MnHCl4 in C2/c | r²SCAN+U+rVV10 | cell volume per atom 24.0 Å3/atom